Calculated properties

compound  symmetry  case  functional  result
orthorhombic La2SeS2  Pnma, No. 62  start: r²SCAN  GW (G0W0 from r2SCAN)  calculated E_gap 1.71 eV
rhombohedral AcCu3Te3  R-3, No. 148  -  DFT (r2SCAN)  formation energy -0.65 eV per atom
MgAuGa  P-62m  -  DFT (r2SCAN)  elastic shear modulus 33.7 GPa; elastic modulus (E) 90 GPa
Ti2FeCu3Ga2  Pn-3m  -  DFT (r2SCAN)  largest site-resolved magnetic moment 2.07 μB; magnetization 0.00 T; absolute DOS spin polarization at EF 0.0 %; ferromagnetic stabilization energy relative to the lowest competing magnetic order -30 meV per magnetic atom